Calculated properties

La2AlNiO6 [P4/mmm], -0.5% biaxial strain in the (001) plane | RPBE | density of states within about 0.2 eV of the Fermi level: 0.101 states/eV per atom
nickel disilicide [Fm-3m], +3% (001) biaxial strain, out-of-plane dimension fixed | DFT (LDA) | density of states within about 0.2 eV of the Fermi level: 0.304 states/eV per atom | mean Fermi velocity: 6.913 10⁵ m/s | energy relative to the unstrained cell: 23.94 meV/atom | mean in-plane stress, positive in tension: 9.248 GPa
monostrontium ruthenate [Imma], +1.5% biaxial strain parallel to (001) | DFT-PBEsol | density of states within about 0.2 eV of the Fermi level: 0.464 states/eV per atom | spin polarisation near the Fermi level: -30.42 % | largest spin moment on one atom: 0.968 μB | energy relative to the unstrained cell: 4.310 meV/atom | mean in-plane stress, positive in tension: 3.978 GPa; vs measured: unstrained SrRuO3 (perovskite, Pnma): ordered moment 1.4 μB (for Ru, neutron diffraction)
Hf6CN3 [Pm], +1.5% (100) biaxial strain, out-of-plane dimension fixed | LAK | density of states within about 0.2 eV of the Fermi level: 0.318 states/eV per atom
RuGa [P4/mmm], pressurized to 3 GPa | DFT-PBE | density of states within about 0.2 eV of the Fermi level: 0.922 states/eV per atom | mean Fermi velocity: 4.661 10⁵ m/s
NiAs-type ScTe [P63/mmc], +3% biaxial strain in the (0001) plane, other dimensions held | AM05 | density of states within about 0.2 eV of the Fermi level: 0.811 states/eV per atom | energy relative to the unstrained cell: 17.03 meV/atom | mean in-plane stress, positive in tension: 3.483 GPa
IrCu [P-6m2], using the CoCu cell parameters | DFT-PBEsol | density of states within about 0.2 eV of the Fermi level: 0.863 states/eV per atom | mean Fermi velocity: 3.971 10⁵ m/s | Drude plasma energy (mean over directions): 7.608 eV | Drude plasma energy (in the basal plane): 8.381 eV | Drude plasma energy (along c): 5.759 eV | resistivity times mean free path, ρλ (mean over directions): 5.419 10⁻¹⁶ Ω m²
TaMoS2Se2 [P-6m2] | PBE+D3(BJ) | density of states within about 0.2 eV of the Fermi level: 0.451 states/eV per atom
Ta3W2C5 [C2/m], using the Ta3Nb2C5 cell parameters | DFT-r2SCAN | density of states within about 0.2 eV of the Fermi level: 0.355 states/eV per atom
elemental selenium [Pm-3m], starting from the Pm-3m structure | PBE+D3(BJ) | density of states within about 0.2 eV of the Fermi level: 0.477 states/eV per atom | mean Fermi velocity: 16.38 10⁵ m/s
ordered In0.5Ga0.5Se [P4/mmm] | PW91 | density of states within about 0.2 eV of the Fermi level: 0.435 states/eV per atom | shear modulus (Hill average): 19.00 GPa | Young's modulus (Hill average): 50.87 GPa | elastic constant C11: 75.22 GPa | elastic constant C12: 37.84 GPa | elastic constant C13: 41.73 GPa
Re2N3F3 [C2] | rev-vdW-DF2 (remark: doubtful) | density of states within about 0.2 eV of the Fermi level: 0.131 states/eV per atom
L10 MnGa [P4/mmm], +1.5% (001) biaxial strain, out-of-plane dimension fixed | DFT-PBEsol | density of states within about 0.2 eV of the Fermi level: 0.475 states/eV per atom | mean Fermi velocity: 5.126 10⁵ m/s | spin polarisation near the Fermi level: -29.33 % | largest spin moment on one atom: 2.412 μB | mean in-plane stress, positive in tension: 5.203 GPa
CoAl2 [P-3m1], pressurized to 8 GPa | DFT (LDA) | density of states within about 0.2 eV of the Fermi level: 0.649 states/eV per atom | largest spin moment on one atom: 0.073 μB
V6CoNi [Pm-3] | DFT-PBEsol | density of states within about 0.2 eV of the Fermi level: 1.056 states/eV per atom
Mn3S2Se [I-4m2], -3.6% (001) biaxial strain, out-of-plane dimension fixed | DFT (LDA) (remark: not the ground state) | density of states within about 0.2 eV of the Fermi level: 0.462 states/eV per atom | spin polarisation near the Fermi level: -35.68 % | largest spin moment on one atom: 4.693 μB
MoTiSi2 [R-3m] | DFT (LDA) | density of states within about 0.2 eV of the Fermi level: 0.607 states/eV per atom | mean Fermi velocity: 3.532 10⁵ m/s
LuIn2Ga [P4/mmm] | DFT-r2SCAN | density of states within about 0.2 eV of the Fermi level: 0.381 states/eV per atom | mean Fermi velocity: 7.666 10⁵ m/s
Fe2CuNi [R-3m] | vdW-DF-cx | density of states within about 0.2 eV of the Fermi level: 0.857 states/eV per atom | mean Fermi velocity: 3.306 10⁵ m/s | spin polarisation near the Fermi level: -41.18 % | largest spin moment on one atom: 2.325 μB
TaCo2 [Fd-3m] | DFT (LDA) | density of states within about 0.2 eV of the Fermi level: 1.486 states/eV per atom | spin polarisation near the Fermi level: -3.26 % | largest spin moment on one atom: 0.087 μB
Li6CuZn [P-6m2] | DFT (LDA) | density of states within about 0.2 eV of the Fermi level: 0.381 states/eV per atom
PtIn2 [Fm-3m], +1% biaxial strain parallel to (001) | DFT-PBEsol | density of states within about 0.2 eV of the Fermi level: 0.384 states/eV per atom | mean Fermi velocity: 11.25 10⁵ m/s | energy relative to the unstrained cell: 1.748 meV/atom | mean in-plane stress, positive in tension: 1.282 GPa
TlCuSnN2 [P-4m2] | DFT (LDA) | density of states within about 0.2 eV of the Fermi level: 0.211 states/eV per atom
InTe2 [P-3m1], -2% biaxial strain in the (001) plane | PW91 | density of states within about 0.2 eV of the Fermi level: 0.622 states/eV per atom | energy relative to the unstrained cell: 4.914 meV/atom | mean in-plane stress, positive in tension: -1.397 GPa
Cu3CSe [Pmmm] | DFT-PBE | density of states within about 0.2 eV of the Fermi level: 0.757 states/eV per atom
Ag3Cu3Sn2 [Pmm2], +3% shear strain between [010] and [001] | revPBE | density of states within about 0.2 eV of the Fermi level: 0.281 states/eV per atom
Mn2Co2N [Cmmm], +1.5% [100] uniaxial strain | DFT-PBEsol | density of states within about 0.2 eV of the Fermi level: 0.775 states/eV per atom | spin polarisation near the Fermi level: 19.20 % | largest spin moment on one atom: 2.543 μB | energy relative to the unstrained cell: 1.097 meV/atom | uniaxial stress, positive in tension: 2.261 GPa
Th2Sn3Bi3 [R-3m] | DFT-r2SCAN (remark: doubtful) | density of states within about 0.2 eV of the Fermi level: 0.634 states/eV per atom
NbAu2 [P6/mmm], pressurized to 3 GPa | WC | density of states within about 0.2 eV of the Fermi level: 0.303 states/eV per atom
L12 Pt3In [Pm-3m] | RPBE (remark: doubtful) | density of states within about 0.2 eV of the Fermi level: 0.731 states/eV per atom
SrZrTe6, freestanding sheet | DFT-PBEsol | density of states within about 0.2 eV of the Fermi level: 0.385 states/eV per atom
Sr2MnFeO6 [P4/mmm] | DFT-PBEsol (remark: doubtful) | density of states within about 0.2 eV of the Fermi level: 0.252 states/eV per atom | spin polarisation near the Fermi level: 46.62 %